DFT results

PBEsol on HSE06 geometries gives interstitial O (charge -2; 0.3 Å into the amorphous SiO2 from the interface; nearest its centre are O at 0.0 Å, Si at 1.6 Å and Hf at 2.1 Å) in a stack of a-HfO<sub>2</sub> on a-SiO<sub>2</sub> (remark: atoms' shifts narrowly missed their lab check; one small model of the interface; includes a wider rearrangement of the stack; atoms move off their sites) a defect-induced Si 2p BE shift in the initial-state approximation (one atom, 1.6 Å from the defect center) of -0.45 eV, a defect-induced Hf 4f BE shift in the initial-state approximation (one atom, 2.1 Å from the defect center) of -0.61 eV, a defect-induced Hf 4f BE shift in the initial-state approximation (one atom, 2.3 Å from the defect center) of -0.14 eV, an initial-state ΔBE(O 1s) due to the defect (single atom, lower ΔBE of 2 site types 2.4 Å from defect center) of -0.47 eV, a defect-induced O 1s BE shift without final-state effects (one atom 2.4 Å from the defect center, higher signed value of the 2 site types there) of -0.32 eV and a defect-induced O 1s BE shift in the initial-state approximation (one atom, 2.6 Å from the defect center) of -0.35 eV.
r²SCAN predicts that an interfacial In dangling bond backed by two P and one O, with H added, in HfO<sub>2</sub> on In-terminated InP(001) (1.0 Å deep in InP, measured from interface 2, its cation-terminated (001) bottom face adjoining HfO<sub>2</sub>) (remark: one site in one model; the carrier is trapped on other atoms nearby; a lower structure may be missing; a form with H as a separate proton is probably lower; not checked against measurements) has a dissociation energy for release of a free H atom, defect charge q = 0 in both initial and final states of 2.47 eV.
PBEsol (partly with r2SCAN force constants) + T-matrix and Boltzmann transport gives interstitial Au in zinc-blende GeSi (ordered host, 1×10²⁰ defects per cm³ in charge state +1, excluding free-carrier scattering) (remark: the same calculation in r2SCAN missed its lab check on dopants that give free carriers; may not be converged in the phonon mesh; the real, disordered material conducts heat much less well; rough, as an atom is too loosely held to be harmonic) a 200 K lattice thermal conductivity of 30.3 W m-1 K-1, a 400 K lattice thermal conductivity of 20.5 W m-1 K-1 and a 600 K lattice thermal conductivity of 16.3 W m-1 K-1.
optB86b-vdW on r2SCAN geometries predicts that Pt diffusing by the vacancy mechanism in hexagonal VN (No. 187) (substitutional on the V site, paired with a V vacancy, chemical potentials limited by the elemental phases or spontaneous vacancy formation, competing compounds neglected) (remark: the same calculation in r2SCAN missed its lab check; a structure wasn't relaxed in its final electronic state; diffusion in real samples may be far faster) has an activation energy for diffusion including vacancy formation in the vanadium-rich limit of 6.82 eV and an activation energy for diffusion including vacancy formation in the nitrogen-rich limit of 4.08 eV.
rev-vdW-DF2//r2SCAN+rVV10 predicts that the reaction HBr(g) → HBr(surface, split or whole) on initially clean GaAs(110) with 2.2 adsorbed HBr molecules per nm² (1.35 nm² slab cell) (remark: r2SCAN+rVV10 missed its lab check on metals) has an average reaction energy from zero to this coverage of -1.34 eV and a ΔE<sub>r</sub> averaged over the coverage interval starting at 0.7 nm⁻² and ending at this coverage of -1.38 eV.
r2SCAN+rVV10 gives interstitial As in rhombohedral Sb<sub>2</sub>Te<sub>3</sub> (No. 166) a nearest-neighbor As-Te distance (charge state +3) of 2.86 angstrom.
RPBE gives a single Ni adatom at a B step (with a triangular microfacet) of Cu(111) (remark: the same calculation in r2SCAN+rVV10 missed its lab check on metal adatoms) an E<sub>ads</sub> at the step foot (vs. free atom, negative = bound) of -3.295 eV.
GGA-PBEsol predicts that Ca- and Mo-codoped o-ZrO<sub>2</sub> (Pca2₁), Ca at 6.25% and Mo at 6.25% of the cation sublattice (fully relaxed, single Zr<sub>28</sub>Ca<sub>2</sub>Mo<sub>2</sub>O<sub>64</sub> SQS) (remark: not checked against measurements) has a calculated VBM–CBM gap (counting any defect levels) of 1.98 eV.
LAK on r2SCAN geometries gives an O atom (bonded to 1 Ga and 2 Zn; 3.84 Å from the defect) at interstitial H (charge -1; as H on metal; nearest metals Ga at 1.6 Å, Zn at 2.9 Å, Zn at 3.1 Å, Ga at 3.2 Å and Zn at 3.4 Å) in Ga-Zn-O in the amorphous phase (Ga:Zn at. ratio 1:2) (remark: such values missed their lab check; a learned potential made the glass; usually not the lowest form at this charge) a ¹⁷O quadrupole coupling constant (C_Q) of 3.95 MHz.
r²SCAN predicts that an In atom (neighbours O at 2.08, 2.09, 2.22 and 2.27 Å; nearest metal Zn at 2.97 Å; 1.92 Å from the defect) with the most spin in its sphere at an O vacancy with one H 3.9 Å away (charge 0; as H on metal; the missing O was bonded to 1 In and 3 Zn; the metals nearest to the vacant site are In at 1.9 Å, Zn at 1.9 Å, In at 2.4 Å, In at 2.6 Å and Zn at 3.2 Å) in In-Zn-O in the amorphous phase (In:Zn at. ratio 1:2) (remark: not checked against measurements; a learned potential made the glass; it may ionize in a larger cell; this method's Ga and In couplings were 30 to 70% too small in two measured radicals; the isotropic part lacks core polarization; this form is never the stable one in HSE06) has a ¹¹⁵In isotropic hyperfine coupling constant of 1791 MHz, a smallest-magnitude eigenvalue of the In-115 hyperfine matrix of 1741 MHz, an intermediate-magnitude principal value of the ¹¹⁵In hyperfine tensor of 1747 MHz and a ¹¹⁵In HFCC (largest-magnitude principal component) of 1884 MHz.
r2SCAN on HSE06 geometries predicts that a Nb substitutional in cubic diamond (C) (charge -1, spin 1, about Td symmetry, nucleus: C with 4 C at 1.52 to 1.55 Å, 3.94 Å from the atom with the most spin, mean of 12 alike) (remark: in a test radical the isotropic part was over 25% off the all-electron value) has an isotropic ¹³C hyperfine coupling constant of 1.19 MHz and a dipolar ¹³C hyperfine coupling constant T (A∥ = a<sub>iso</sub> + 2T) of 0.47 MHz.
rev-vdW-DF2 predicts that the loss of one H atom from adsorbed (CH<sub>3</sub>)<sub>3</sub>CNH<sub>2</sub> to the Ru(0001) surface, leaving CH<sub>3</sub>C(CH<sub>2</sub>)(CH<sub>3</sub>)NH<sub>2</sub>* and H*, at a fluorine precoverage of 11.8 atoms per nm² (slab cell with a surface area of 1.02 nm²) (remark: this method missed its lab check on clean surfaces' barriers; the barrier may be too high, as the path starts above the reactants' lowest state) has a reaction barrier measured from the adsorbed reactant of 1.34 eV and an E<sub>TS</sub>(covered) − E<sub>TS</sub>(clean), both relative to the gas phase of 0.29 eV.
r2SCAN molecular dynamics gives one impact of a neutral 35 eV Ar atom on uncovered Mo(110) substrate (normal impact on a slab at 0 K, aimed 0.1 Å away from the topmost Mo, with a top Mo atom 0.10 Å off the incident axis and another Mo, 2.1 Å deep, 1.47 Å off it, signed depth from the topmost host atom, negative outward) (remark: one trajectory, not a mean) a projectile's kinetic energy 34.5 fs into the simulation of 7.23 eV, a projectile's kinetic energy 44.6 fs into the simulation of 8.35 eV, a projectile's kinetic energy 54.7 fs into the simulation of 8.59 eV and a projectile's kinetic energy 64.8 fs into the simulation of 8.63 eV.
HISS + transition-state theory with r2SCAN prefactors gives H_i defect in amorphous In-Sn-Zn oxide, cation ratio In:Sn:Zn = 4:1:1 (N = 150 atoms, sample 1) (remark: a learned potential made the glass; the activation energy is too high, to judge by measurements on In-Ga-Zn oxides) a diffusion activation energy of the defect (charge state +1, 100–400 °C) of 1.26 eV and a log10 D<sub>0</sub> (cm²/s), q = +1, 100–400 °C of -0.9.
PBEsol on HSE06 geometries predicts that an O-site vacancy adjacent to a Ca atom occupying a Ga lattice site in monoclinic Ga<sub>2</sub>O<sub>3</sub> (charge +3, spin 1, on the Ga site with 4 O at a mean 1.84 Å and the O site with 3 Ga at a mean 1.91 Å, about C1 symmetry, nucleus: Ga with 6 O at 1.92 to 2.07 Å, 2.07 Å from the atom with the most spin, mean of 2 alike) has an integrated spin magnetization in the atom's Voronoi volume of -0.006 electrons.
RPBE+D4 predicts that O diffusion along the coincidence interface of Ir(111) with two sheets of graphene (surface cell ratio 13:16, relative rotation 13.9°, residual graphene strain -0.5% / -0.5%) (remark: the same calculation in r2SCAN missed its lab check; an idealized interface) has an energy of substitutional O relative to the lowest-energy O configuration there of 1.69 eV and an energy of the O interstitial relative to the lowest-energy O configuration there of 0.00 eV.
r²SCAN predicts that an O atom (bonded to 1 In and 2 Ga; 2.63 Å from the defect) at interstitial H (charge -1; as a hydroxyl; nearest metals Zn at 2.3 Å, Zn at 2.5 Å, Ga at 2.6 Å, Ga at 2.6 Å and Zn at 2.7 Å) in amorphous InGaZnO_x (In/Ga/Zn molar ratio 1/3/6) (remark: not checked against measurements; a learned potential made the glass; it may ionize in a larger cell; metals trap two of the electrons, and in HSE06 such forms are almost never as stable as charge +1; without the cell's charged background, about 0.2 eV higher per unit of positive charge; with the core hole its sign may differ) has an initial-state O 1s core-level binding energy shift relative to the O average in the defect-free film of -0.09 eV and an O 1s binding energy shift in the initial-state approximation, relative to the same atom without the defect of 0.02 eV.
HSE gives a Zn atom occupying an Al lattice site adjacent to a Ge atom occupying an Al lattice site in alpha-Al<sub>2</sub>O<sub>3</sub> (ground-state configuration in each charge state) (remark: the pair may not be bound; not checked against measurements) a lowest of the three principal elastic dipole components, charge -2, Fermi level pinned to the VBM (positive = lattice dilation) of 11.9 eV, a middle of the three eigenvalues of the elastic dipole P, charge state q = -2, Fermi level pinned at the VBM, P > 0 for expansion of 37.7 eV and a P<sub>1</sub> in the -2 charge state for E<sub>F</sub> = E<sub>v</sub> (elastic dipole principal values ordered P<sub>1</sub> ≥ P<sub>2</sub> ≥ P<sub>3</sub>, positive for dilatation of the crystal) of 42.0 eV.
r2SCAN+rVV10 gives the reaction SnCl2(g) → SnCl2* (addition to dangling bonds; the Sn atom bridges the two sites) at the two atoms of one dimer (bare Ge and bare Ge) on clean Ge(001)-2×1 (2.56 nm² cell) (remark: one of the step's bonds has already formed) a change in zero-point energy on adsorption, before reaction of 0.02 eV.
r2SCAN molecular dynamics predicts that a recoiling S atom in WS2 (2H polytype, bonded to 3 W, 150-atom cell at 0 K, at r2SCAN+rVV10's lattice, kicked along [-0.18 -0.82 1 0.12], 50° from pointing at a bonded neighbour, on a line that passes 0.8 Å from the W atom 3.9 Å ahead) has a peak kinetic energy of the most energetic secondary recoil for a primary recoil of 6.91 eV of 0.8 eV, a peak kinetic energy of the most energetic secondary recoil for a primary recoil of 9.95 eV of 1.2 eV, a peak kinetic energy of the most energetic secondary recoil for a primary recoil of 10.9 eV of 1.2 eV and a peak kinetic energy of the most energetic secondary recoil for a primary recoil of 11.9 eV of 1.0 eV.
r²SCAN predicts that interstitial H near the interface of SiO2 on relaxed Si0.5Ge0.5(001) (1.0 Å into the amorphous SiO2 from interface 2, bonded to 1 Ge + 1 Si at charge +1, bonded to 1 Si at charge -1, Fermi level at the VBM of Si0.5Ge0.5, against H2 molecules) (remark: one site in one model; not checked against measurements) has a defect formation energy in charge state +1 of 1.04 eV, a defect formation energy in charge state 0 of 1.38 eV and a defect formation energy in charge state -1 of 1.70 eV.
r2SCAN on r2SCAN+rVV10 geometries gives a Ta atom (in C6H19N3OTa; bonded to O and 3 N, and to 2 O of the surface) of the adsorbed product of the step O-Ta(NMe2)4* + H2O → O-Ta(NMe2)3(OH)* + HNMe2 (earlier: Ta(NMe2)5 binds at O-H and loses NMe2 as HNMe2) on OH-terminated amorphous InGaZnO<sub>4</sub> (6.9 OH nm⁻²) (areal coverage of 0.86 per square nanometer) (remark: one small patch, and a learned potential made the glass; the surface is metastable, as it has a lower form; the product may have lower forms) a ground-state QTAIM charge of Ta of 2.78 e, a Bader charge of Ta with the core hole (hole charge included) of 2.55 e and a number of electrons gained by the adsorbate on core-hole formation from Bader analysis, which overestimates the charge transfer of 0.39.
r2SCAN molecular dynamics predicts that the recoil ejection of F from the surface of initially bare cubic TaN(100), then modified (added F: 10.4 per nm²) (kick along the outward normal to the F atom, which has 1 F-Ta bond to the surface and is outermost, 0.77 nm² cell at 0 K, one trajectory after a recoil of 6.123 eV) has a max. F restoring force of 4.34 eV/Å, a displacement of F along the outward surface normal at the maximum restoring force of 0.53 angstrom, an exit angle relative to the surface normal as the fluorine breaks free of 5 degrees, an in-plane E<sub>k</sub> of the F recoil as it escapes the surface of 0.01 eV, a kinetic energy of the substrate when F clears the surface of 0.14 eV and a maximum slab-atom displacement d<sub>max</sub> as the F clears the surface of 0.28 angstrom.
HSE06-D3(BJ)//r2SCAN+rVV10 gives the etch step (*O)SiCl3 + Cl2(g) → *OCl + SiCl4(g) (Cl2 breaking the last Si-O back bond; once the site has reacted with 2 HCl) on chlorine-covered α-cristobalite SiO<sub>2</sub>(101) at 4.9 Cl atoms/nm² (A<sub>cell</sub> = 1.63 nm²) (remark: not checked against measurements) a reactant adsorption energy (negative if bound) of -0.29 eV, an energy of the separated products relative to the separated reactants of 1.48 eV, an energy change on forming the adsorbed products from the separated reactants of 1.12 eV and an E<sub>des</sub> of the gaseous product of 0.36 eV.
r2SCAN+rVV10 predicts that MoCl<sub>5</sub> adsorbed on single-layer WSe<sub>2</sub> without a substrate (non-dissociative adsorption, θ = 0.66 nm⁻²) (remark: not checked against measurements; the gap nearly closes, so it's sensitive to the cell and method) has an energy of adsorption, negative when adsorption is favorable of -0.57 eV.
rev-vdW-DF2 predicts that CHCNH on η2-CuAl(001) with mixed Al/Cu termination (cell axes ordered b < c < a) has a minimum bond length from adsorbed-species carbon to surface aluminum of 2.07 angstrom, a minimum bond length from adsorbed-species nitrogen to surface aluminum of 2.00 angstrom, a d_C–H of the adsorbed species of 1.09 angstrom, a d_C–C of the adsorbed species of 1.28 angstrom, a d_C–N of the adsorbed species of 1.27 angstrom and a d_N–H of the adsorbed species of 1.03 angstrom.
rev-vdW-DF2 gives SiCl<sub>2</sub>* on Rh(100) (remark: some starts fell apart, so it may be short-lived) a ZPE change on adsorption of 0.04 eV, a Bader charge on the adsorbate (net) of 0.36 e, a change in work function due to adsorption of one adsorbate per 1.16 nm² of -0.04 eV and a harmonic ν<sub>max</sub> of the adsorbate of 559 cm-1.
r2SCAN on r2SCAN+rVV10 geometries gives a Cl atom (bonded to Si; accepting 2 H bonds from O; Cl-Si 2.39 Å) of intact adsorbed SiH2Cl2 on hydroxylated MgO(111) (13.1 bridging OH/nm²) (areal coverage of 1.09 per square nanometer) (remark: at best metastable, as a reacted form is lower; a bond of the surface opens) a ground-state QTAIM charge of Cl of -0.77 e, a Bader charge of Cl with the core hole (hole charge included) of 0.01 e and a number of electrons gained by the adsorbate on core-hole formation from Bader analysis, which overestimates the charge transfer of 0.13.
ωB97M-V/SMD//B3LYP-D4 gives the aqueous cleavage of the Si-O bond of SiF3-OZr(OH)3 (a cluster model of a silicate of Zr) by HF with H3O⁺ (3 further explicit waters, etchant at 1 mol/L, its parts already together, associative path) (remark: this method missed its lab check; includes the metal's uptake of water; the metal may hold too few waters; forms with a further bridge, which can be much lower, were left out) a relative free energy ΔG of the adduct INT3 at 25 °C with the separated reactants as reference of -79.9 kJ/mol, a Gibbs free energy of TS4 (Si–O cleavage and H transfer) relative to the separated reactants at 25 °C of -51.7 kJ/mol and a Gibbs free energy change from the separated reactants to the product complex at 25 °C of -74.2 kJ/mol.
RPBE on rescaled r2SCAN geometries gives a single F atom inserted into amorphous Ta<sub>75</sub>Si<sub>25</sub> (in one cell, at the highest saddle of the easiest endless path, with nearby atoms Ta 2.14, Ta 2.17, Ta 2.29, Ta 2.31 Å away, without zero-point energy) (remark: not checked against measurements; a most stable site has a host atom moved to another place, and a lower one may have been missed; for H in metallic glasses such barriers are mostly above the measured ones; a learned potential made the glass) an E<sub>a</sub>,diff of 1.48 eV.
r2SCAN ΔSCF on r2SCAN+rVV10 geometries gives an N atom (in C4H12N2Zr; bonded to 2 C and Zr, and to Hf of the surface) of the adsorbed product of the step O-H* + O-Zr(NMe2)3* → (O)2Zr(NMe2)2* + HNMe2 (earlier: Zr(NMe2)4 binds at O-H and loses NMe2 as HNMe2) on hydroxylated monoclinic HfO<sub>2</sub>(-111) surface (2.3 terminal OH/nm², 2.3 bridging OH/nm²) (areal coverage of 0.76 per square nanometer) (remark: its lab check passed, but had no case like this; the product may have lower forms) a BE(N 1s) relative to E<sub>vac</sub> of the surface prior to adsorption (single-line experimental calibration) of 402.98 eV.
r2SCAN+rVV10 gives one H2 molecule in In<sub>2</sub>O<sub>3</sub> in the amorphous state (at one cell's bottleneck, in a ring of 3 In and 3 O atoms, centred 1.84 Å from the nearest atom of the undisturbed glass, closest contact H to O 1.87 Å, at the transition state) (remark: a learned potential made the glass; for the intact gas, which may also react with the glass; a lower path may be missing) a net Bader charge on the molecule of 0.02 e, a molecular bond length d of 0.755 angstrom, a max. atomic displ. (host atoms) of 0.27 angstrom and an energy cost of deforming the glass of 0.55 eV.